We ran r2SCAN+U on LiVO₂ (space group C2/m) and found that its shear modulus is 82 GPa and its Young's modulus is 203 GPa.
When LaMg₂Sb₂ (space group P3̄m1) is calculated with r2SCAN+rVV10, the shear modulus is 28 GPa and the Young's modulus is 73 GPa.
When Er₂HfS₅ (space group C2/m) is calculated with r2SCAN+rVV10, the shear modulus is 32 GPa and the Young's modulus is 79 GPa.
We ran r2SCAN on CaB₂C₁₆ (space group C2/m) and found that its shear modulus is 85 GPa and its Young's modulus is 203 GPa.
We ran r2SCAN on MgHf₂RhPd₂Sb₃ (space group P3m1) and found that its shear modulus is 53 GPa and its Young's modulus is 139 GPa.
When MnBe6C2N2 (space group R-3m) is calculated with r2SCAN, the shear modulus is 155 GPa and the Young's modulus is 369 GPa.
When CuHfZr3Ta3O16 (space group P1) is calculated with r2SCAN, the shear modulus is 83.1 GPa and the Young's modulus is 218 GPa.
We ran PBEsol on MgW₂O₆ (space group P2₁/c) and found that its shear modulus is 94 GPa and its Young's modulus is 242 GPa.
When KBaBiNbO₆ (space group F4̄3m) is calculated with r2SCAN, the shear modulus is 80 GPa and the Young's modulus is 202 GPa.
We ran r2SCAN on HfSn₂O₆ (space group Pnnm) and found that its shear modulus is 102 GPa and its Young's modulus is 263 GPa.
We ran r2SCAN on Sc₃SiSe₂ (space group P3̄m1) and found that its shear modulus is 52 GPa and its Young's modulus is 128 GPa.
When YIn₄O₆ (space group I4/mmm) is calculated with r2SCAN, the shear modulus is 36 GPa and the Young's modulus is 98 GPa.